First-principles data

Task: estimate the r2SCAN result for Co3Sn2Se2 (R-3m).
Answer: average volume per atom 16.5 Å³/atom

Task: estimate the r2SCAN result for FeIn3 (P4_2/mnm).
Answer: average volume per atom 21.8 Å³/atom

Task: estimate the r2SCAN+rVV10 result for HgZn2In2Cl6 (P-1).
Answer: average volume per atom 26.6 Å³/atom

Q: What does r2SCAN give for ScHfAs2 (R-3m)?
A: The average volume per atom is 20.0 Å³/atom.